silicon carbide (SiC) (#216), substitutional As on the Si site at the (111) intrinsic stacking fault, q = +1 | HSE06 on r2SCAN geometries (VASP) (remark: not checked against measurements; uncertain by about 0.01 eV from the potential step across the fault) | dopant segregation energy at the site closest to the fault plane, taken from the side of the polar fault with the lower dopant energy, negative values meaning segregation is favored: 0.142 eV | minimum segregation energy over sites near the planar fault, for the side of the polar fault on which the defect has the lower energy, negative if bound to the fault: 0.029 eV
copper (Cu) (#225), Y_Cu at the unstable stacking fault along the 1/2[11̄0] slip path on (110) | DFT-r2SCAN (remark: not checked against measurements; the reference site may not be converged) | E_seg at the site nearest the fault plane, negative for binding: -0.686 eV
molybdenum (Mo) (#229), substitutional V on the Mo site at the maximum of the generalized stacking fault energy (GSFE) curve for 1/2[11̄1] slip on the (110) plane | RPBE on r2SCAN geometries (remark: not checked against measurements) | E_seg at the site nearest the fault plane, negative for binding: 0.071 eV | E_seg at the most stable site near the fault, negative for binding: 0.015 eV
ruthenium metal (Ru) (#194), Ru vacancy at the energy maximum along the 1/3[11̄00] slip on (0001) | DFT-r2SCAN (remark: not checked against measurements; the reference site may not be converged) | E_seg at the site nearest the fault plane, negative for binding: -0.605 eV